Computed values

Within MACE-MPA-0 (machine-learned potential), Pb4HfZrTi2O12 (space group Imm2) is found to have a highest phonon frequency at q = 0 for the cell used in the calculation of 786.2 cm^-1 and a ΔH_mix relative to Pb2ZrTiO6 (Amm2) and Pb2HfTiO6 (Amm2) of 1.258 meV per atom.
TiLi (space group Pm-3m) was studied in SevenNet-0 (machine-learned potential), where its highest phonon frequency at q = 0 for the cell used in the calculation equals 428.0 cm^-1.
Within DFT (PBE), a two-dimensional structure of Bi2Sb2SeTe2S3 is found to have a highest phonon frequency at q = 0 for the cell used in the calculation of 244.2 cm^-1.
Li2CdCl4 (space group Fd-3m) was studied in PBE+D3, where its highest phonon frequency at q = 0 for the cell used in the calculation equals 366.7 cm^-1, its VRH Poisson's ratio equals 0.371, its longitudinal sound velocity v_l (polycrystalline) equals 3.944 km/s, its transverse sound velocity v_t of the polycrystalline aggregate equals 1.788 km/s and its elastic Debye temperature θ_D equals 215.5 K.
Pb2SnGeCl8 (space group P2/m) was studied in PET-OMat-S (machine-learned potential), where its highest phonon frequency at q = 0 for the cell used in the calculation equals 204.0 cm^-1.
Within MACE-MPA-0 (machine-learned potential), calcium ruthenium trioxide (space group I4/mcm) is found to have a highest phonon frequency at q = 0 for the cell used in the calculation of 661.3 cm^-1.
Within DFT (PBE), AlGa2N3 (space group Cmc21) is found to have a highest phonon frequency at q = 0 for the cell used in the calculation of 686.1 cm^-1 and a ΔH_mix relative to GaN (P63mc) and AlN (P63mc) of 2.472 meV per atom.
K4BiSbO5 (space group Amm2) was studied in MACE-MPA-0 (machine-learned potential), where its highest phonon frequency at q = 0 for the cell used in the calculation equals 678.7 cm^-1.
NbWTi2O8 (space group Immm) was studied in MACE-MPA-0 (machine-learned potential), where its highest phonon frequency at q = 0 for the cell used in the calculation equals 629.8 cm^-1 and its ΔH_mix relative to WTiO4 (Cmmm) and NbTiO4 (Cmmm) equals 2.087 meV per atom.
NaLi3Cl4 (space group Pm-3m) was studied in PET-MAD-S 1.6+D3(BJ) (machine-learned potential), where its highest phonon frequency at q = 0 for the cell used in the calculation equals 292.4 cm^-1.
Within rigid-ion Morse (force field), SrCaSn2O6 (space group I-42m) is found to have a highest phonon frequency at q = 0 for the cell used in the calculation of 862.4 cm^-1.
Within SevenNet-l3i5+D3(BJ) (machine-learned potential), AlIn2Ga3As6 (space group P31m) is found to have a highest phonon frequency at q = 0 for the cell used in the calculation of 348.9 cm^-1 and a ΔH_mix relative to InGaAs2 (P3m1) and AlGaAs2 (P3m1) of -5.995 meV per atom.